1. tetragonal FeRh<sub>4</sub>ZnIn<sub>2</sub> [#123]: DFT (PBEsol) elastic constant C44 95.76 GPa, Poisson's ratio (Hill average) 0.330, longitudinal speed of sound in a polycrystal 5.200 km/s, transverse speed of sound in a polycrystal 2.619 km/s, elastic Debye temperature 357.2 K
2. monoclinic ZrGe<sub>2</sub>Si<sub>3</sub>N<sub>8</sub> [#6]: MACE-MPA-0 (machine-learned potential) formation energy -0.75 eV/atom